Calculations on an intermediate in the gas-phase exchange of ligands between Ga(C2H5)3 and AlCl3 to give Ga(C2H5)2Cl and Al(C2H5)Cl2 (singlet, both breaking and forming bonds present) with ωB97X-D3(BJ) yield an entropy relative to the separated reactants at 298 K and 1 bar of -181.8 J/(mol K), an additional inter-reactant Ga–Al bond distance of 2.79 Å, a bond order (Mayer) of the additional Ga···Al bonding interaction between the reactants of 0.14 and a Hirshfeld fragment charge (first reactant) of 0.19 e.
With ωB97X-D3(BJ), we obtain for the post-reaction complex of the ligand exchange AlH(CH3)2 + SiH2Cl2 → AlH2(CH3) + SiHCl2CH3 in the gas phase (in the singlet electronic state) an entropy relative to the separated reactants at 298 K and 1 bar of -161.1 J/(mol K), an additional inter-reactant Al–Cl bond distance of 2.53 Å, a bond order (Mayer) of the additional Al···Cl bonding interaction between the reactants of 0.33 and a Hirshfeld fragment charge (first reactant) of -0.04 e.
Calculations on an intermediate of the gas-phase ligand exchange RhCl(CO)2 + Al(N(CH3)2)3 → Rh(N(CH3)2)(CO)2 + Al(N(CH3)2)2Cl (singlet, both breaking and forming bonds present) with ωB97X-D3(BJ) yield an entropy relative to the separated reactants at 298 K and 1 bar of -198.5 J/(mol K) and a Hirshfeld fragment charge (first reactant) of 0.08 e.
With ωB97X-D3(BJ), we obtain for the pre-reaction complex of the gas-phase ligand exchange MoF6 + AlCl3 → MoClF5 + AlCl2F (in the singlet electronic state) an entropy relative to the separated reactants at 298 K and 1 bar of -137.8 J/(mol K) and a Hirshfeld fragment charge (first reactant) of 0.29 e.
Calculations on the entrance-channel complex of the gas-phase BBr3 + SiH3 → BBr2 + SiH3Br abstraction (spin-1/2 state) with ωB97X-D3(BJ) yield an entropy relative to the separated reactants at 298 K and 1 bar of -149.2 J/(mol K), an additional inter-reactant B–Si bond distance of 2.18 Å, a bond order (Mayer) of the additional B···Si bonding interaction between the reactants of 0.57, a Hirshfeld fragment charge (first reactant) of -0.11 e and a net spin population (α − β) on the first reactant moiety of 0.65.
Calculations on the pre-reaction complex of the gas-phase ligand exchange SnCl4 + AlI3 → SnCl3I + AlClI2 (in the singlet electronic state) with ωB97X-D3(BJ) yield an entropy relative to the separated reactants at 298 K and 1 bar of -151.5 J/(mol K) and a Hirshfeld fragment charge (first reactant) of -0.01 e.
Calculations on the reactant complex of the gas-phase reaction Mo(N(CH3)2)4 + SiH3OH → Mo(N(CH3)2)3(OSiH3) + HN(CH3)2 (singlet; second reactant: a molecular model of a lone silanol, in its smallest model; surface modeled: silica) with ωB97X-D3(BJ) yield an entropy relative to the separated reactants at 298 K and 1 bar of -206.6 J/(mol K), an additional inter-reactant N–Si bond distance of 2.03 Å, a bond order (Mayer) of the additional N···Si bonding interaction between the reactants of 0.55 and a Hirshfeld fragment charge (first reactant) of 0.17 e.
With ωB97X-D3(BJ), we obtain for an intermediate of the gas-phase ligand exchange Ru(EtCp)2 + AlCl3 → Ru(EtCp)Cl + Al(EtCp)Cl2 (singlet, both breaking and forming bonds present) an entropy relative to the separated reactants at 298 K and 1 bar of -174.0 J/(mol K) and a Hirshfeld fragment charge (first reactant) of 0.31 e.
Calculations on the post-reaction complex of the ligand exchange Al(CH3)2Cl + Al(C2H5)3 → Al(C2H5)(CH3)Cl + Al(C2H5)2(CH3) in the gas phase (in the singlet electronic state) with ωB97X-D3(BJ) yield an entropy relative to the separated reactants at 298 K and 1 bar of -204.0 J/(mol K), an aluminum–aluminum distance for the additional bond joining the two reactants of 2.78 Å, a MBO(Al–Al) for the extra bond between the two reactants of 0.12, an additional inter-reactant Cl–Al bond distance of 2.29 Å, a bond order (Mayer) of the additional Cl···Al bonding interaction between the reactants of 0.61 and a Hirshfeld fragment charge (first reactant) of 0.12 e.
Calculations on an intermediate of the gas-phase ligand exchange Ni(EtCp)2 + AlH3 → NiH(EtCp) + AlH2(EtCp) (triplet, with both the old and the new bonds) with ωB97X-D3(BJ) yield an entropy relative to the separated reactants at 298 K and 1 bar of -148.7 J/(mol K), an additional inter-reactant Ni–Al bond distance of 2.94 Å, a bond order (Mayer) of the additional Ni···Al bonding interaction between the reactants of 0.21, a Hirshfeld fragment charge (first reactant) of 0.18 e and a net spin population (α − β) on the first reactant moiety of 1.92.
With ωB97X-D3(BJ), we obtain for the reactant complex of the gas-phase reaction Si(CH3)3(N(CH3)2) + SiH3OH → Si(CH3)3(OSiH3) + HN(CH3)2 (singlet; second reactant: a molecular model of a lone silanol, in its smallest model; surface modeled: silica) an entropy relative to the separated reactants at 298 K and 1 bar of -156.0 J/(mol K) and a Hirshfeld fragment charge (first reactant) of 0.14 e.
With ωB97X-D3(BJ), we obtain for the reactant complex of the gas-phase ligand exchange AlF3 + SiH3N(CH3)2 → Al(N(CH3)2)F2 + SiH3F (singlet) an entropy relative to the separated reactants at 298 K and 1 bar of -167.5 J/(mol K) and a Hirshfeld fragment charge (first reactant) of -0.38 e.